Within r2SCAN+rVV10, In3Se2 in R-3m is found to have a density of 6.11 g/cm³, an E$_{hull}$ (compound itself excluded from the hull) of 134 meV per atom, an E$_{coh}$ of 3.06 eV/atom and a D(E$_{F}$) of 0.33 per eV per atom.
Within HSEsol, the titanium niobium oxide TiNb$_{2}$O$_{6}$ in Pmn2$_{1}$ is found to have a net magnetic moment μ of 0.00 μB per atom.
The (30$\bar{3}$2) facet of Ni$_{2}$Si (dinickel silicide) in P$\bar{6}$2m (nonmagnetic calculation) was studied in r²SCAN, where its surface formation energy equals 2.06 J m-2.
Within HSE06 with spin-orbit coupling where it matters, at 300 K, BaAg2SiS4 in I-42m is found to have a HSE06 electron DOS mass of 0.26 mₑ.